Calculated properties

| Formula | System | Theory | Remark | Reaction energy from separated reactants to separated products [eV] |
|---|---|---|---|---|
| gallium dangling bond back-bonded to three nitrogen atoms near the interface of Si$_{3}$N$_{4}$ on polar GaN faces | 0.6 Å into the GaN from interface 1, the Ga face, (0001), of GaN against Si3N4, total charge 0, reaction: Ga• + H2 → Ga-H + H | r2SCAN | one path at one site in one model; not checked against measurements | 1.31 |
| a Ge dangling bond (backed by two Ge and one Si) near the interface of SiO2 on relaxed Si0.25Ge0.75(001) | 0.5 Å into the Si0.25Ge0.75 from interface 2, total charge 0, reaction: Ge• + HCl → Ge-Cl + H | LC-ωPBE | one path at one site in one model; an end point may not be fully relaxed; not checked against measurements | 1.16 |
| As_2O≡Ga• centre near the interface of Al$_{2}$O$_{3}$ on cation-terminated In$_{0.5}$Ga$_{0.5}$As(001) | 0.5 Å into the In0.5Ga0.5As from interface 2, the lower cation-terminated (001) face of In0.5Ga0.5As against Al2O3, total charge 0, reaction: Ga• + H2 → Ga-H + H | HISS | one path at one site in one model; not checked against measurements | 1.38 |
| a Si dangling bond (backed by three Si) near the interface of HfO2 on Si(001) | 0.6 Å into the Si from interface 1, the upper (001) face of Si against HfO2, total charge 0, reaction: Si• + HCl → Si-Cl + H | LC-ωPBE | one path at one site in one model; the bonds that change differ from those named; not checked against measurements | 1.38 |
| near-interface N dangling bond back-bonded to two Al and one Ga for Si$_{3}$N$_{4}$ on polar Al$_{0.25}$Ga$_{0.75}$N faces | 0.8 Å into the Al0.25Ga0.75N from interface 2, the N face, (000-1), of Al0.25Ga0.75N against Si3N4, total charge 0, reaction: N• + H2 → N-H + H | HSE06 | one path at one site in one model; not checked against measurements | -0.30 |
| SiO$_{2}$ on (110)-oriented Si | Si dangling bond (backed by three Si, a centre of the Pb family) near the interface, 0.9 Å into the Si from interface 1, total charge 0, reaction: Si• + H2 → Si-H + H | r2SCAN | one path at one site in one model; the same calculation in HSE06 missed its lab check | 1.22 |
| near-interface C dangling bond backed by three Si, Al$_{2}$O$_{3}$ on 4H-SiC(0001) | 1.0 Å into the 4H-SiC from interface 2, the C face, (000-1), of 4H-SiC against Al2O3, total charge 0, reaction: C• + H2 → C-H + H | RPBE | one path at one site in one model; an end point may not be fully relaxed; the same calculation in HSE06 missed its lab check | 0.62 |